Task: estimate the HSE06 result for MgCd3Te4 (I-42m, #121) ((110) biaxial strain, ε = -0.75%).
Answer: theoretical band gap 1.9 eV

Task: estimate the HSE06 result for MnAl (P4/mmm, #123) (uud spin arrangement).
Answer: theoretical band gap 0.0 eV